Simulation summary

With PBE0, we obtain for a pair made of substitutional N on the O site and Li in an interstitial position in baddeleyite-type HfO2 (remark: N_O–Li_i(+5) may not be converged) an association energy ((N_O–Li_i)^{5+} from N_O^{4+} + Li_i^{+}, positive if bound) of -0.36 eV.